With PET-OMat-S (machine-learned potential), we obtain for Mo3VN4 [P-3m1, trigonal] a bulk modulus of 349 GPa.